interstitial Li in amorphous HfSiO4, charge state +1, averaged over cells by DFT (r2SCAN) (remark: a learned potential made the glass) → Bader charge of Li (at the start of migration) 0.93 e, net spin moment (at the start of migration) 0.0 μB, distance from Li to its nearest atom (at the start of migration) 1.97 Å, strain energy of the glass (at the start of migration) 0.45 eV